triclinic Cr₂V₂O₇ (chromium vanadium oxide) (P1̄) / r2SCAN+U / mean atomic volume 9.9 A^3/atom